compound, space group, system, method, remark, result
α-cristobalite SiO2(101) surface with 4.9 single silanol groups/nm², -, "reaction O-ZnCl* + H2O → O-Zn(OH)* + HCl (co-reactant's ligand exchange; following O-H* + ZnCl2 → O-ZnCl* + HCl; the grafted Zn is bonded to one O and one OH of the surface), periodic cell with a 1.63 nm² cross section", transition-state theory on RPBE//r2SCAN+rVV10, r2SCAN+rVV10 missed its lab check on barriers, "log10 of the rate of crossing the barrier in s⁻¹ (from the gas at 1 Torr, per free site, 200 °C) -6.9; log10 of the rate of crossing the barrier in s⁻¹ (from the gas at 1 Torr, per free site, 300 °C) -5.4; log10 of the rate of crossing the barrier in s⁻¹ (from the gas at 1 Torr, per free site, 400 °C) -4.3; log10 of the rate constant of crossing the barrier in s⁻¹ (from the adsorbed state, 100 °C) -5.4; log10 of the rate constant of crossing the barrier in s⁻¹ (from the adsorbed state, 200 °C) -1.7; log10 of the rate constant of crossing the barrier in s⁻¹ (from the adsorbed state, 300 °C) 0.7"
"SnSSe monolayer (S-Sn-Se from the bottom) on HfSe2, the upper layer displaced by 1/6 of the long diagonal of the cell relative to AbC CaB stacking", -, "strain-matched to a common lattice, stacking letters run upward with anion sites capitalized, AbC AbC falls at 1/3", r2SCAN+rVV10, not checked against measurements, energy relative to AbC AbC stacking 54.53 meV per unit cell; interlayer spacing between the facing atomic planes 3.455 Å; electrostatic potential step (vacuum above minus below) 331.8 mV
"Si0.5Ge0.5(100)-(2×1), with one H on each dimer atom", -, "C atom (in CH3; bonded to 3 H, and to Si of the surface) of reacted ZnMe2 (split into CH3Zn (on Ge) and CH3 (on Si)), coverage 0.82 per nm²", PBEsol ΔSCF on r2SCAN+rVV10 geometries, not checked against measurements; one random arrangement of the alloy; other products may be lower, core-level C 1s binding-energy shift (relative to C bonded to 3 H and Zn in gaseous ZnMe2) -0.75 eV
GaN (P63mc) with Hg on 1.39% of the Ga sites (6.1×10²⁰ cm⁻³), -, "periodic array of neutral dopants, at the undoped r2SCAN lattice, no spin-orbit coupling", TASK on r2SCAN geometries, not checked against measurements; its carriers are neither clearly free nor bound; the valence band edge is ill-defined, shift on doping of the lowest level into which the valence band edge splits (minority spin) -0.102 eV; spectral weight of the lowest level into which the valence band edge splits (minority spin) 53 %; shift on doping of the second-lowest level into which the valence band edge splits (minority spin) 0.244 eV; spectral weight of the second-lowest level into which the valence band edge splits (minority spin) 42 %
"hydroxylated β-Ga2O3(010), with 5.8 terminal OH and 5.8 bridging OH per nm²", -, "N atom (in C6H18N3Zr; bonded to 2 C and Zr, and to Ga of the surface) of the adsorbed product of the step O-H* + Zr(NMe2)4 → O-Zr(NMe2)3* + HNMe2, coverage 0.73 per nm²", r2SCAN ΔSCF on r2SCAN+rVV10 geometries, "its lab check passed, but had no case like this; the product may have lower forms", "core-level N 1s binding energy (from the vacuum level of the adsorbate-free surface, calibrated to one measured line) 402.65 eV"
amorphous oxide of Ga and Zn in the atomic ratio 1:5, -, "O atom (bonded to 4 Zn; 3.03 Å from the defect) at an O vacancy holding one H (charge -1; as H on metal; the missing O was bonded to 4 Zn; nearest metals Zn at 1.9 Å, Zn at 2.0 Å, Zn at 2.1 Å, Zn at 2.2 Å and Zn at 3.4 Å)", LAK on r2SCAN geometries, "such values missed their lab check; a learned potential made the glass; it may ionize in a larger cell; metals trap two of the electrons, and in HSE06 such forms are almost never as stable as charge +1", quadrupole coupling C_Q of ¹⁷O 1.15 MHz
monoclinic hafnia, "P21/c, No. 14", "S–vacancy defect pair (S_O–V_O), 3-fold Hf-coordinated O site (mean distance 2.08 Å) and 3-fold Hf-coordinated O site (mean distance 2.08 Å), total magnetic moment 0 μB for q = +2 and 1 μB for q = +1, metastable configuration for q = +1", HSE06, it has rearranged away from the named sites; the host also self-traps holes; such values missed their lab check, emission width at 0 K (hole capture at charge +1) 0.49 eV
A-lanthana, -, "Hf–vacancy defect pair (Hf_La–V_O), charge -3, spin 1, on the O site with 4 La at a mean 2.39 Å, about Cs symmetry, nucleus: La with 7 O at 2.36 to 2.79 Å, 3.69 Å from the atom with the most spin", PBEsol on HSE06 geometries, "hardly checked against measurements for such a metal; the ground state is unsure; the orbital term is left out, and may be large; the isotropic part lacks core polarization", isotropic ¹³⁹La hyperfine coupling a 73.5 MHz; axial ¹³⁹La hyperfine coupling b (A∥ = a + 2b) 8.83 MHz
hydroxylated wz-ZnO(0001) (5.6 μ-OH nm⁻²), -, "O atom (in C9H21O3Ti; bonded to C and Ti, and to Zn of the surface) of the adsorbed product of the step O-H* + Ti(OiPr)4 → O-Ti(OiPr)3* + iPrOH, at a coverage of 0.92/nm²", r2SCAN ΔSCF on r2SCAN+rVV10 geometries, "its lab check passed, but had no case like this; the slab has an unscreened polarization field; the slab's own field lowers the top's lines by roughly 0.2 eV against the substrate's; the product may have lower forms", "core-level O 1s binding energy (from the vacuum level of the adsorbate-free surface, calibrated to one measured line) 534.11 eV; core-level O 1s binding-energy shift (relative to the substrate's own line) 0.83 eV; initial-state part of the O 1s shift (relative to the substrate's own line) 0.09 eV"
the reaction Co(acac)2* → Co(CH3C(O)CHC(CH2)O)(acac)* + H* on Si-terminated CoSi2(111) precovered with 2.7 N(CH3)2 per nm², -, "1.49 nm² cell, acac: acetylacetonate", RPBE//rev-vdW-DF2, "the reactant is unbound in this method, so this means little", activation barrier from the adsorbed reactant 1.07 eV
"(111) surface of aluminum, initially bare, with 4.8 oxygen atoms added per square nanometer", -, "recoil ejection of Al from the surface, θ = 0° kick along the outward normal to Al, anchored by 8 Al-Al and 2 Al-O bonds, 0.70 Å below the highest atom, 0.83 nm² cell, 0 K", r2SCAN, -, mean length of its Al-Al bonds to the surface (before the kick) 2.87 Å; mean length of its Al-O bonds to the surface (before the kick) 1.83 Å; Bader charge of the kicked Al (before the kick) 1.34 e; mean Bader charge of the Al bonded to it (before the kick) 0.36 e; mean Bader charge of the O bonded to it (before the kick) -1.75 e
P6₃mc phase of ZnO with 1.39% of its zinc atoms replaced by scandium (5.9×10²⁰ cm⁻³), -, "periodic neutral impurities, r2SCAN lattice of the undoped host, spin-orbit coupling neglected", LAK on r2SCAN geometries, not checked against measurements, "band velocity relative to the undoped band's (corrected for the array's band folding, at the Fermi surface) 0.99; spectral weight kept by the unfolded band (at the Fermi surface) 99 %; share of the band on Sc (at the Fermi surface) 0.6 %; share of the band on the replaced atom before doping (at the Fermi surface) 0.7 %"
splitting of Ge(OH)F2-OSiH3 (model cluster for the oxide of SiGe) at its Ge–O bond with OH⁻ as the etchant in aqueous medium, -, "3 additional explicit water molecules, 1 M etchant, associative mechanism", ωB97M-V/SMD//B3LYP-D4, this method missed its lab check, gas-phase electronic part of the Gibbs energy barrier at 25 °C 83.4 kJ/mol; continuum solvation part of the Gibbs energy barrier at 25 °C -26.5 kJ/mol; zero-point part of the Gibbs energy barrier at 25 °C -9.3 kJ/mol; thermal enthalpy part of the Gibbs energy barrier at 25 °C -5.7 kJ/mol; entropic (-TΔS) part of the Gibbs energy barrier at 25 °C 13.8 kJ/mol
Al3Zr, I4/mmm, "interstitial N next to a vacancy of Al, vacancy on the 4d Al site, in a hole beside the vacant site, D023 structure", LAK + defect scattering theory, not checked against measurements, residual resistivity in the dilute limit (averaged over directions) 38.0 μΩ cm per at.%
Hf0.5Zr0.5O2/SiO2 on Si(001), -, "O atom (bonded to 1 Si at 1.65 Å, 1 Hf at 2.08 Å and 1 Zr at 2.33 Å; 2.2 Å from the defect's centre; 0.3 Å into the amorphous SiO2 from the SiO2/Hf0.5Zr0.5O2 interface nearest the channel's lower face) at an O vacancy (charge +1; spin moment 1 μB; 0.1 Å into the amorphous SiO2 from the SiO2/Hf0.5Zr0.5O2 interface nearest the channel's lower face) in a stack", HSE06, one small model of the interface, intrinsic-atomic-orbital (IAO) charge of O (ground state) -0.85 e
diamond cubic silicon, -, "Pt–Na defect pair (Pt_Si–Na_i), charge 0, spin 1/2, about C1 symmetry, nucleus: Si with 4 Si at 2.35 to 2.50 Å and 1 Na at 2.74 Å, 3.89 Å from the atom with the most spin", DD-PBE0 on HSE06 geometries, the ground state is unsure; the isotropic part lacks core polarization, isotropic ²⁹Si hyperfine coupling a -25.7 MHz; axial ²⁹Si hyperfine coupling b (A∥ = a + 2b) -3.61 MHz